When an unsupported (010) nanosheet comprising 6 cationic layers of orthorhombic Pca21-ZrO2 (polarization axis c, -1.5% applied biaxial strain, adsorbate-free) is calculated with r2SCAN+rVV10 (remark: not checked against measurements), the tension-positive in-plane stress of the strain-matched bulk in the direction of the 5.01 Å cell edge is -6.04 GPa, the σ22 for bulk material strained to match the film (axis 2 in-plane and perpendicular to the 5.01 Å cell edge, tension positive) is -6.16 GPa, the magnitude of the in-plane shearing stress parallel to the cell's 5.01 Å side in a bulk crystal under identical strain is 0.01 GPa, the in-plane surface stress τ in the direction of the 5.01 Å cell vector (positive in tension) is -1.38 N/m, the transverse surface stress (90° to the 5.01 Å cell axis, tensile > 0) is 1.67 N/m and the absolute in-plane shear surface stress parallel to the 5.01 Å cell edge is 0.00 N/m.